Pb5Se4Te [R-3m] / SevenNet-0 (machine-learned potential) / V/N 31.1 Å³ per atom
Li2RuIn [F-43m] / DFT (LDA) / V/N 14.8 Å³ per atom
Sr2CrNbO6 [C2/m], at 6 GPa / MACE-MPA-0 (machine-learned potential) (remark: not the ground state) / V/N 12.4 Å³ per atom
W2Mo2Si7Ge [I4mm], at a pressure of 1.5 GPa / optPBE-vdW / V/N 14.0 Å³ per atom
HgZn4Te5 [I-4m2], at 8 GPa / DFT-HSE06 / V/N 26.5 Å³ per atom
CdAu2Al [P4/mmm] / DFT-r2SCAN / V/N 17.4 Å³ per atom
WTaGeSi3 [Amm2] / DFT (LDA) / V/N 14.0 Å³ per atom
MgAgZn2Se4 [I-42m] / DFT-r2SCAN / V/N 24.4 Å³ per atom
ScHfCuZn [P4mm] / optB88-vdW / V/N 17.7 Å³ per atom
RuGe2 [C2/m], uniaxially strained by -0.5% along [100] / DFT-HSE06 / V/N 15.3 Å³ per atom
MnCo2Al [Fm-3m] / DFT-PBEsol / V/N 11.1 Å³ per atom
Ga3AlNAs3 [Amm2] / PET-MAD-S 1.6 (machine-learned potential) / V/N 19.7 Å³ per atom
YNbN2 [P6_3/mmc], +4.5% (0001) biaxial strain / DFT-HSE06 / V/N 12.8 Å³ per atom
HfSeTe [P3m1], uniaxially strained by +1.2% along [11-20] / r2SCAN+D3(BJ) / V/N 28.2 Å³ per atom
YPd4Ag [F-43m] / MS2 / V/N 17.2 Å³ per atom
HfWZn4 [F-43m] / DFT-HSE06 / V/N 15.0 Å³ per atom
CdHOBr [P63mc], +4.5% biaxial strain in the (0001) plane / r2SCAN+D3(BJ) / V/N 16.5 Å³ per atom
CoPdP [P4/nmm] / HISS+SOC / V/N 12.0 Å³ per atom
MgCd5 [P-62m] / SevenNet-l3i5 (machine-learned potential) / V/N 22.4 Å³ per atom
Cd3Te2Cl2 [I2_13] / r2SCAN+D3(BJ) / V/N 28.6 Å³ per atom
Pt2Se3Te [P3m1], uniaxially strained by +1% along [1-100] / rVV10 / V/N 22.9 Å³ per atom
InGaAl2N4 [P-42m], at a pressure of 2.5 GPa / DFT-PBEsol / V/N 11.7 Å³ per atom
InAlN2 [P3m1], -0.5% biaxial strain in the (11-20) plane / DFT-PBEsol / V/N 12.8 Å³ per atom
AgBiSnS4 [Imma] / DFT (LDA) / V/N 23.4 Å³ per atom